First-principles data

1. AlWO4 (aluminum tungsten oxide) in Cmmm, #65: r²SCAN+U rms displacement along one axis at 298 K (Al) 0.061 Å, rms displacement along one axis at 298 K (W) 0.055 Å, rms displacement along one axis at 298 K (O) 0.067 Å
2. B1 O9 Sm3 W1 in P63, #173: r²SCAN rms displacement along one axis at 298 K (Sm) 0.067 Å, rms displacement along one axis at 298 K (W) 0.058 Å, rms displacement along one axis at 298 K (B) 0.072 Å, rms displacement along one axis at 298 K (O) 0.085 Å
3. CsSmO2 (cesium samarium oxide) in P63/mmc, #194: r²SCAN rms displacement along one axis at 298 K (Cs) 0.105 Å, rms displacement along one axis at 298 K (Sm) 0.074 Å, rms displacement along one axis at 298 K (O) 0.089 Å
4. gunningite (ZnSO4·H2O): r²SCAN rms displacement along one axis at 298 K (Zn) 0.094 Å, rms displacement along one axis at 298 K (H) 0.164 Å, rms displacement along one axis at 298 K (S) 0.083 Å, rms displacement along one axis at 298 K (O) 0.111 Å
5. Ca5Ir3O12 in P-62m: r²SCAN rms displacement along one axis at 298 K (Ca) 0.076 Å, rms displacement along one axis at 298 K (Ir) 0.055 Å, rms displacement along one axis at 298 K (O) 0.075 Å
6. Mg2 O6 Te1 Zn1 in R3, #146: r²SCAN rms displacement along one axis at 298 K (Mg) 0.074 Å, rms displacement along one axis at 298 K (Zn) 0.084 Å, rms displacement along one axis at 298 K (Te) 0.055 Å, rms displacement along one axis at 298 K (O) 0.074 Å
7. F6 Fe4 O1 in P42/nmc, #137: r²SCAN+U rms displacement along one axis at 298 K (Fe) 0.087 Å, rms displacement along one axis at 298 K (O) 0.084 Å, rms displacement along one axis at 298 K (F) 0.107 Å
8. olivine-type NiPO4: r²SCAN+U rms displacement along one axis at 298 K (Ni) 0.067 Å, rms displacement along one axis at 298 K (P) 0.065 Å, rms displacement along one axis at 298 K (O) 0.084 Å
9. Cu2MgO4 (copper magnesium oxide) in R3m, #160: r²SCAN rms displacement along one axis at 298 K (Cu) 0.068 Å, rms displacement along one axis at 298 K (Mg) 0.075 Å, rms displacement along one axis at 298 K (O) 0.078 Å
10. Cu2GaAlS4 (copper gallium aluminum sulfide) in I-4, #82: r²SCAN rms displacement along one axis at 298 K (Cu) 0.118 Å, rms displacement along one axis at 298 K (Ga) 0.089 Å, rms displacement along one axis at 298 K (Al) 0.088 Å, rms displacement along one axis at 298 K (S) 0.087 Å
11. Y2MgVO6 (yttrium magnesium vanadium oxide) in P21/c, #14: r²SCAN+U rms displacement along one axis at 298 K (Y) 0.068 Å, rms displacement along one axis at 298 K (Mg) 0.066 Å, rms displacement along one axis at 298 K (V) 0.059 Å, rms displacement along one axis at 298 K (O) 0.074 Å
12. Cs1 F2 O2 P1 in Pnma, #62: r²SCAN rms displacement along one axis at 298 K (Cs) 0.172 Å, rms displacement along one axis at 298 K (P) 0.169 Å, rms displacement along one axis at 298 K (O) 0.209 Å, rms displacement along one axis at 298 K (F) 0.270 Å
13. ZrCuGe2 (zirconium copper germanide) in P4/nmm, #129: r²SCAN rms displacement along one axis at 298 K (Zr) 0.064 Å, rms displacement along one axis at 298 K (Cu) 0.083 Å, rms displacement along one axis at 298 K (Ge) 0.075 Å
14. Sc3Cu4Si4 (scandium copper silicide) in Immm, #71: r²SCAN rms displacement along one axis at 298 K (Sc) 0.072 Å, rms displacement along one axis at 298 K (Cu) 0.083 Å, rms displacement along one axis at 298 K (Si) 0.072 Å
15. ZrRh3B (zirconium rhodium boride) in Pm-3m, #221: r²SCAN rms displacement along one axis at 298 K (Zr) 0.071 Å, rms displacement along one axis at 298 K (Rh) 0.073 Å, rms displacement along one axis at 298 K (B) 0.070 Å
16. trippkeite (CuAs2O4): r²SCAN rms displacement along one axis at 298 K (Cu) 0.116 Å, rms displacement along one axis at 298 K (As) 0.121 Å, rms displacement along one axis at 298 K (O) 0.138 Å
17. MnGaAlSe4 (manganese gallium aluminum selenide) in I-4, #82: r²SCAN+rVV10 rms displacement along one axis at 298 K (Mn) 0.118 Å, rms displacement along one axis at 298 K (Ga) 0.108 Å, rms displacement along one axis at 298 K (Al) 0.102 Å, rms displacement along one axis at 298 K (Se) 0.106 Å
18. Ca2 Li2 O7 Si2 in P6122, #178: r²SCAN rms displacement along one axis at 298 K (Li) 0.106 Å, rms displacement along one axis at 298 K (Ca) 0.098 Å, rms displacement along one axis at 298 K (Si) 0.066 Å, rms displacement along one axis at 298 K (O) 0.089 Å
19. LiLa2FeO6 in R-3: r²SCAN+U rms displacement along one axis at 298 K (Li) 0.102 Å, rms displacement along one axis at 298 K (La) 0.077 Å, rms displacement along one axis at 298 K (Fe) 0.059 Å, rms displacement along one axis at 298 K (O) 0.094 Å
20. AgTaS3 in Cmcm: r²SCAN rms displacement along one axis at 298 K (Ag) 0.190 Å, rms displacement along one axis at 298 K (Ta) 0.066 Å, rms displacement along one axis at 298 K (S) 0.078 Å
21. F2 La2 O1 Se1 in R-3m, #166: r²SCAN rms displacement along one axis at 298 K (La) 0.073 Å, rms displacement along one axis at 298 K (O) 0.090 Å, rms displacement along one axis at 298 K (Se) 0.086 Å, rms displacement along one axis at 298 K (F) 0.104 Å
22. orthorhombic FeTe2: r²SCAN rms displacement along one axis at 298 K (Fe) 0.061 Å, rms displacement along one axis at 298 K (Te) 0.063 Å
23. pyrochlore Tm2Sn2O7: r²SCAN rms displacement along one axis at 298 K (Tm) 0.075 Å, rms displacement along one axis at 298 K (Sn) 0.052 Å, rms displacement along one axis at 298 K (O) 0.076 Å
24. Nd3MnGaS7 (neodymium manganese gallium sulfide) in P63, #173: r²SCAN rms displacement along one axis at 298 K (Nd) 0.092 Å, rms displacement along one axis at 298 K (Mn) 0.101 Å, rms displacement along one axis at 298 K (Ga) 0.091 Å, rms displacement along one axis at 298 K (S) 0.092 Å
25. AlCrO3 (aluminum chromium oxide) in R-3, #148: r²SCAN+U rms displacement along one axis at 298 K (Al) 0.055 Å, rms displacement along one axis at 298 K (Cr) 0.050 Å, rms displacement along one axis at 298 K (O) 0.059 Å
26. Cu2 Na2 O11 Si4 in P-1, #2: r²SCAN rms displacement along one axis at 298 K (Na) 0.130 Å, rms displacement along one axis at 298 K (Cu) 0.084 Å, rms displacement along one axis at 298 K (Si) 0.078 Å, rms displacement along one axis at 298 K (O) 0.106 Å
27. SmF3 (samarium fluoride) in Pnma, #62: r²SCAN rms displacement along one axis at 298 K (Sm) 0.064 Å, rms displacement along one axis at 298 K (F) 0.093 Å
28. GdScS3 (gadolinium scandium sulfide) in Pnma, #62: r²SCAN rms displacement along one axis at 298 K (Gd) 0.100 Å, rms displacement along one axis at 298 K (Sc) 0.086 Å, rms displacement along one axis at 298 K (S) 0.096 Å
29. Rb2LiVCl6 (rubidium lithium vanadium chloride) in C2/m, #12: r²SCAN+U rms displacement along one axis at 298 K (Rb) 0.179 Å, rms displacement along one axis at 298 K (Li) 0.175 Å, rms displacement along one axis at 298 K (V) 0.114 Å, rms displacement along one axis at 298 K (Cl) 0.162 Å
30. ScNbO4 (scandium niobium oxide) in Pnc2, #30: r²SCAN rms displacement along one axis at 298 K (Sc) 0.069 Å, rms displacement along one axis at 298 K (Nb) 0.060 Å, rms displacement along one axis at 298 K (O) 0.077 Å
31. Ge1 Sb1 in C2/m, #12: r²SCAN+rVV10 rms displacement along one axis at 298 K (Ge) 0.114 Å, rms displacement along one axis at 298 K (Sb) 0.115 Å
32. Ge1 Li2 S4 Sr1 in I-42m, #121: r²SCAN rms displacement along one axis at 298 K (Li) 0.144 Å, rms displacement along one axis at 298 K (Sr) 0.106 Å, rms displacement along one axis at 298 K (Ge) 0.089 Å, rms displacement along one axis at 298 K (S) 0.104 Å